Simulation summary

| compound | space group | system | expt. | theory | remark | result |
|---|---|---|---|---|---|---|
| V4Co2O9F3 | C2 | - | - | PBE+U | - | largest spin moment on one atom 2.680 μB |
| lanthanum nickel boride (LaNi3B) | Imma, No. 74 | - | - | GGA-PBE | - | net magnetic moment 0.00 μB per atom |
| NaHSO4 | P21/c | - | - | r²SCAN | - | shortest distance from H to its first shell of neighbours 1.004 Å; longest distance from H to its first shell of neighbours 1.004 Å |
| MgSiO3 | Pbcn, No. 60 | - | MgSiO3 (enstatite, Pbca): band gap = 8.8 eV (300 K, normal-incidence specular reflectance) | HSE06@PBE | - | computed band gap 6.77 eV |
| Hf2TiRuN4 | Pmmm | - | - | GGA-PBE | - | lattice constant a 3.162 Å; lattice constant b 4.445 Å; lattice constant c 6.171 Å; density 10.76 g/cm³; mean distance to the nearest neighbour 2.186 Å |
| Ba3Fe2WO9 | P63mc | - | - | r²SCAN | - | computed gap between filled and empty bands at the mesh's k-points, which can be wider than the band gap (0 if under 0.1 eV) 1.92 eV |
| barium titanium zirconium oxide (Ba2TiZrO6) | P4/mmm, No. 123 | uniaxially strained by +2% along [100] | - | PBEsol+U | doubtful | hole mass (harmonic mean over directions) 1.284 m_e |
| TiHfS4 | P3m1 | - | - | PBE+D3(BJ) | doubtful: the gap is so narrow that the bands may be inverted | hole mass (harmonic mean over directions) 0.605 m_e |